Calculated properties

1. adsorbate-free Rh(111), surface Rh atom (bonded to 9 Rh, and to Cl of the adsorbate; level with the adsorbate-free surface's top heavy atom; one of 6 alike) beside reacted MoOCl4 (split into Cl2MoO (on Rh) and 2 × Cl (on Rh)), surface coverage 1.01 nm⁻²: r²SCAN ΔSCF on r²SCAN+rVV10 geometries (remark: its lab check passed, but had no case like this; other products may be lower) core-level Rh 3d5/2 binding energy (from the Fermi level, calibrated to one measured line) 306.92 eV, core-level Rh 3d5/2 binding-energy shift (relative to the substrate's own line) -0.30 eV, initial-state part of the Rh 3d5/2 shift (relative to the substrate's own line) -0.37 eV, final-state (screening) part of the Rh 3d5/2 shift (relative to the substrate's own line) 0.07 eV